Computed values

With r²SCAN, we obtain for the neutral point defect Ru_{Ni} in tetragonal Ru3NiAl4 [I4/mmm] (32-atom cell, from the pure elements) an E_f of 0.28 eV.
Calculations on the neutral point defect H_{i} in orthorhombic In5Al2N2P5 [Imm2] (28-atom cell, from the pure elements) with r²SCAN yield an E_f of 1.68 eV.
Calculations on a neutral Ru-on-Ni antisite in BaNiRuGe2 [I-4m2] (25-atom cell, from the pure elements) with SevenNet-0 (machine-learned potential) (remark: doubtful: it relaxed to a cell whose proportions differ from the given one's by over 8%) yield an E_f of 0.08 eV.
With GGA-PBEsol, we obtain for the neutral point defect In_{Cu} in rhombohedral CuInTe2 [R3m] (28-atom cell, from the pure elements) an E_f of 0.79 eV.
Calculations on the neutral point defect V_{O} (next to 1 Ir) in tetragonal Ba2IrO4 [I4/mmm] (35-atom cell, from the pure elements) with vdW-DF-cx (remark: doubtful: it includes the strain energy of another functional's geometry) yield an E_f of 4.16 eV.
Calculations on a neutral Ni-on-V antisite in NiV2F12 [P-1] (45-atom cell, from the pure elements) with rVV10 yield an E_f of 8.87 eV.
Calculations on the neutral point defect V_{Se} (site 1 of 5) in a sheet of Hf2TaSSe5 (27-atom cell, from the pure elements) with SevenNet-0 (machine-learned potential) yield an E_f of 2.43 eV.
Calculations on the neutral point defect V_{Mg} (4-fold site) in triclinic Mg5Zn4Al4 [P-1] (26-atom cell, from the pure elements) with SOGGA (remark: doubtful: it includes the strain energy of another functional's geometry) yield an E_f of 1.11 eV.
With HSE, we obtain for the neutral point defect Ni_{Hf} in rhombohedral HfNi4Al3 [R-3m] (32-atom cell, from the pure elements) (remark: doubtful: it includes the strain energy of another functional's geometry) an E_f of 1.11 eV.
With LDA, we obtain for the neutral point defect V_{O} (next to 3 Mg and 1 Zn) in hexagonal ordered Mg0.5Zn0.5O [P63mc] (32-atom cell, from the pure elements) (remark: doubtful: it includes the strain energy of another functional's geometry) an E_f of 6.03 eV.
With GGA-PBEsol, we obtain for a neutral Sc vacancy (4-fold site) in Sc5Se4 [I4/m] (27-atom cell, Sc-rich) an E_f of 1.18 eV.
Calculations on a neutral Pd vacancy (4-fold site) in Y2Pd3RhGe4 [P-4m2] (40-atom cell, from the pure elements) with optB88-vdW (remark: doubtful: it includes the strain energy of another functional's geometry) yield an E_f of 1.20 eV.
With MS-PBEl, we obtain for a neutral Th vacancy in ThPtAl [P31m] (54-atom cell, from the pure elements) (remark: doubtful: it includes the strain energy of another functional's geometry) an E_f of 3.63 eV.
With r²SCAN, we obtain for the neutral point defect V_{N} (site 4 of 5) in monoclinic ordered In0.2Ga0.8N [Cm] (30-atom cell, from the pure elements) an E_f of 2.76 eV.
With PET-OMat-S (machine-learned potential), we obtain for the neutral point defect V_{Al} (site 1 of 4) in trigonal In2Al4P5Sb [P3m1] (36-atom cell, from the pure elements) an E_f of 1.62 eV.
With r2SCAN+rVV10, we obtain for the neutral point defect V_{O} (site 1 of 4) in monoclinic ordered Mg0.125Zn0.875O [C2/m] (48-atom cell, from the pure elements) an E_f of 5.38 eV.